Computed values

rock-salt ZrC(001), 9.4 Å thick film by WC -> E_vac − EF 4.01 eV [experiment: ZrC (Fm-3m): work function = 3.94 eV (thermionic emission)]
Be1 Cd1 Se1 Te1 (P3m1), Bi_Se, 1 out of 9 by DFT-r2SCAN (remark: doubtful) -> net spin magnetic moment per cell 1 Bohr magnetons